First-principles data

HSE06 run on Sn₃O₄ in P2₁/c finished: volume = 16.9 Å³ per atom